Simulation summary

Calculations on an isolated pair of neutral C and Nb atoms (lowest electronic state found) with scalar-relativistic r2SCAN yield a highest occupied orbital energy (0.9 Å apart) of -2.80 eV, a highest occupied orbital energy (1 Å apart) of -3.36 eV, a highest occupied orbital energy (1.1 Å apart) of -3.11 eV, a highest occupied orbital energy (1.2 Å apart) of -3.11 eV, a highest occupied orbital energy (1.3 Å apart) of -3.26 eV and a highest occupied orbital energy (1.4 Å apart) of -3.50 eV.
Calculations on P at the Mo(110)/Si-terminated 3C-SiC(111) coincidence interface (one solute atom per 0.84 nm², with SiC strained 2.3% and 0.2% to fit a 6:5 surface-cell match at 19.5° rotation) with RPBE (remark: the same calculation in r2SCAN missed its lab check; an idealized interface, with no sites tried inside the SiC; includes a transfer of charge that parted faces wouldn't have) yield a Rice-Wang change in the work of separation per solute atom (negative if embrittling) (solute on the SiC fracture surface) of -1.11 eV.
With ωB97M-V//ωB97X-D3(BJ), we obtain for SnCl₂(OH) → SnCl₂ + OH (gas phase) (remark: not checked against measurements) a bond dissociation energy at 0 K of 1.84 eV.
With PBE0-D3(BJ)//ωB97X-D3(BJ), we obtain for dissociative electron attachment to gas-phase W(CF₃)F₅ yielding F⁻ and W(CF₃)F₄ (remark: not checked against measurements) a thermochemical threshold energy at 0 K of 1.11 eV.
Calculations on the gas-phase dissociative electron attachment e⁻ + GeMe(NMe2) → GeMe⁻ + NMe2 with CCSD(T)//ωB97X-D3(BJ) (remark: not checked against measurements) yield a thermochemical threshold energy at 0 K of 2.57 eV.
Calculations on a Ga atom (bonded to 4 O at 1.82 to 1.87 Å) (the higher in coupling of 2 such) in amorphous mixed oxide of indium, gallium and zinc in the atomic proportions 3:1:2 (defect-free quenched configuration #1) with r2SCAN with semicore states (remark: such values missed their lab check; a learned potential made the glass) yield a quadrupole coupling C_Q of ⁷¹Ga of 17.5 MHz.
With RPBE, we obtain for the (227)[1-10] symmetric tilt CSL boundary (Σ = 57) in BCC Mo (remark: the same calculation in r2SCAN missed its lab check) a grain boundary energy of 1.964 J/m².
With transition-state theory on PBEsol with r2SCAN+rVV10's prefactor, we obtain for one adsorbed F atom on an W(110) substrate (remark: the same calculation in r2SCAN+rVV10 missed its lab check on barriers) a rate per path of hopping in the second easiest direction (25 °C) of 1.3e+10 s⁻¹, a rate per path of hopping in the second easiest direction (100 °C) of 4.4e+10 s⁻¹ and a rate per path of hopping in the second easiest direction (250 °C) of 1.7e+11 s⁻¹.
With ωB97M-V//r2SCAN+rVV10, we obtain for AlCl₃(ads) on bare monoclinic-phase HfO₂(-111) (0.76 intact molecules per nm²) (remark: not checked against measurements; counts from the monomer, though the vapour can be largely dimers) an adsorption energy (negative if bound) of -3.70 eV.
With PBEsol on r2SCAN+rVV10 geometries, we obtain for wurtzite AlN with Sc on an Al site and O on an N site, paired, at the 180° domain wall on (10-10) (IDB* (zigzag) domain wall, defect charge +1, positions (0.333, 0.667, 0) and (0.333, 0.667, -0.5) in units of the non-polar parent lattice vectors, 93 Å² of wall per defect) (remark: not checked against measurements; uncorrected for its images' field, which can attract the wall) a binding energy to the wall (positive if they attract) of 0.052 eV and a size of its energy difference between the two domains of 0.258 eV.
With optB88-vdW//rev-vdW-DF2, we obtain for CH3CCH adsorbed on Ni-terminated δ-Ni2Si(100) (axes b < a < c) (remark: the same calculation in rev-vdW-DF2 missed its lab check) an adsorption energy (negative if bound) of -1.88 eV and a formation energy (against CH4(g) and H2(g)) of 2.89 eV.
With r²SCAN, we obtain for a Ga atom (bonded to 4 O; 3.64 Å from the defect) at interstitial H (charge -1; as a hydroxyl; nearest metals Ga at 2.6 Å, Ga at 2.6 Å, Ga at 2.8 Å, Ga at 2.9 Å and Ga at 3.1 Å) in amorphous-phase Ga₂O₃ (remark: not checked against measurements; a learned potential made the glass; metals trap two of the electrons, and in HSE06 such forms are almost never as stable as charge +1; includes a lasting rearrangement of the glass; without the cell's charged background, about 0.2 eV higher per unit of positive charge; with the core hole its sign may differ) an initial-state Ga 1s binding-energy shift (relative to its element's mean in the defect-free film) of 0.14 eV and an initial-state Ga 1s binding-energy shift (relative to the same atom without the defect) of -0.14 eV.
Calculations on hydrolytic cleavage of the silicon–nitrogen bond of the SiCN model compound Si(NH₂)₃-N(CH₃)₂ facilitated by aqueous H₃PO₄ (associative attack at 1 molar etchant, with 3 more water molecules included explicitly) with PBE0-D3(BJ)/SMD//B3LYP-D4 (remark: this method missed its lab check) yield a Gibbs energy of the third intermediate relative to the separated reactants (adduct, 25 °C) of -97.3 kJ/mol, a Gibbs energy of the fourth transition state relative to the separated reactants (Si-O breaks, 25 °C) of -40.0 kJ/mol, a Gibbs energy of the fourth intermediate relative to the separated reactants (adduct, 25 °C) of -89.5 kJ/mol, a Gibbs energy of the fifth transition state relative to the separated reactants (H transfer, 25 °C) of -84.5 kJ/mol, a Gibbs energy of the fifth intermediate relative to the separated reactants (adduct, 25 °C) of -89.5 kJ/mol and a Gibbs energy of the sixth transition state relative to the separated reactants (Si-N breaks, 25 °C) of -58.9 kJ/mol.
With r2SCAN+rVV10//PBE0-D3(BJ), we obtain for the gas-phase reaction PH3 → PH2 + H a reaction enthalpy at 298 K of 331.8 kJ/mol.
Calculations on an excess Ru atom in non-crystalline WN (geometry-optimized from the largest cavities, site average) with RPBE on r2SCAN geometries (remark: not checked against measurements; a learned potential made the glass) yield a solution energy (against bulk Ru) of 0.98 eV.
Calculations on N at the O position in cubic Y₂O₃ (charge 0, spin 1/2, about C1 symmetry, nucleus: O with 4 Y at 2.22 to 2.34 Å, 4.6 Å from the atom with the most spin) with HSE06 yield an isotropic ¹⁷O hyperfine coupling a of -6.45 MHz, an axial ¹⁷O hyperfine coupling b (A∥ = a + 2b) of -2.65 MHz, a quadrupole coupling eQVzz/h of ¹⁷O of -0.69 MHz, a field-gradient asymmetry η of 0.85, a net spin on the atom (in its Voronoi cell) of 0.015 electrons and a net s spin on the atom (in its PAW sphere) of 0.001 electrons.